Crystal, Space group, System, Method, Result
Nb3Ru, Immm, -, PBEsol, volume 16.4 Å³ per atom
W4Nb, "I4/mmm, #139", -, SevenNet-0 (machine-learned potential), elastic constant C44 23.83 GPa; Poisson's ratio (Hill average) 0.438; longitudinal speed of sound in a polycrystal 4.135 km/s; transverse speed of sound in a polycrystal 1.377 km/s; elastic Debye temperature 182.8 K
Al8CoNb2, "P4/mmm, #123", -, r²SCAN, density 4.525 g/cm³; mean distance to the nearest neighbour 2.616 Å; lattice constant a 4.019 Å; lattice constant c 10.47 Å; mean distance from the Nb site to its 12 nearest neighbours 2.823 Å
Nb2W4C3Si3, "P3m1, #156", -, r²SCAN, phonon-limited resistivity at 300 K 106.1 μΩ cm
ThHfBr8, "I-4m2, #119", -, PET-MAD-S 1.6 (machine-learned potential), bulk modulus 35 GPa
AlSbF6, C2/m, -, PBEsol, static dielectric constant 9.9
Os3RuSe8, R-3, -, LDA, calculated band gap 0.00 eV
SiGe4C, "P3m1, #156", external pressure of 4.5 GPa, AM05+SOC, calculated band gap 0.00 eV
Pd2TiLa, "P4/mmm, #123", -, PBEsol, "resistivity times mean free path, ρλ (in the basal plane) 8.404 10⁻¹⁶ Ω m²; resistivity times mean free path, ρλ (along c) 18.00 10⁻¹⁶ Ω m²"
ordered Zr0.5Hf0.5Ru, "P4/mmm, #123", using the ZrTaRu2 cell parameters, r²SCAN, mean distance to the nearest neighbour 2.774 Å; mean distance from the Hf site to its 8 nearest neighbours 2.768 Å
GaAgZr6, "Pm-3, #200", -, r²SCAN, density of states within about 0.2 eV of the Fermi level 0.919 states/eV per atom
AgLi2NaI4, "I-42m, #121", -4.5% [110] uniaxial strain, PBEsol, lowest optical phonon at the zone centre (negative if imaginary) 28.39 cm⁻¹; mean electronic relative permittivity 3.540; long-wavelength refractive index (mean over directions) 1.881